Calculated properties

crystal	system	theory	remark	segregation energy from a substitutional site in bulk Si (negative if bound) [eV]
B substituting for Si at the Σ9 (221)[1-10] symmetric tilt grain boundary in diamond-cubic Si	Si-site substitutional, d = 1.2 Å from the boundary plane, q = -1, 1 solute per 1.33 nm² of boundary area	r2SCAN	not checked against measurements; no finite-size charge correction	-0.15